DFT results

With DFT-LDA, we obtain for defect chalcopyrite CdAl2Te4 (I-4) a hole mass (harmonic mean over directions) of 0.267 m_e.